Calculated properties

Crystal  Symmetry  System  Functional  Remark  Calculated widest gap near the Fermi level [eV]
Cd₃ZnS₂Te₂  P3m1, #156  neutral zinc monovacancy (V_{Zn}), supercell of 32 atoms  r2SCAN+rVV10  doubtful  0.708